DFT results

Calculations on the reaction Sc(cyclo[C(CH2)CHCHCHCH])(MeCp)2* → Sc(MeCp)2* + cyclo[C(CH2)CHCHCHCH]* on Sc/Si-terminated ScSi(010) (axes c < a < b) with r2SCAN+rVV10//rev-vdW-DF2 (remark: this method puts whole depositions too far uphill; an adsorbate's ring lies on the surface, and has nearly left its metal) yield a reaction energy (each species adsorbed separately) of -0.29 eV.
With RPBE//rev-vdW-DF2, we obtain for the reaction CH3OH* → CH3* + OH* on Rh(211) precovered with 9.4 CO per nm² (1.07 nm² cell) (remark: not checked against measurements; the layer rearranges into a higher form than its reference, and a lower one may exist) a reaction energy (each species adsorbed separately) of 0.77 eV.
Calculations on interstitial manganese in ordered AlSb0.75As0.25 (space group P-43m) (ordered phase of the alloy) with r2SCAN+rVV10 with HSE06 band edges (remark: a lower state may be missing; spin-orbit coupling matters here, and is left out; less sure for a partly filled d or f shell) yield a transition level above valence band (+2/+1) of 0.83 eV and a transition level below conduction band (+2/+1) of 0.59 eV.
With r2SCAN+rVV10 on rev-vdW-DF2 geometries, we obtain for an ordered monolayer of the carboxylic acid C9H18O2 (R-COOH → RCOO* + ½ H2, R = octyl) on bare WC(0001), ending in W (3.9 molecules per nm², 2 per cell) (remark: not checked against measurements) a work function of the uncoated surface of 5.15 eV.